Computed values

* K2CsBr3 (space group Immm): RPA@r²SCAN structural energy difference relative to the P-3m1 form 8.76 meV atom⁻¹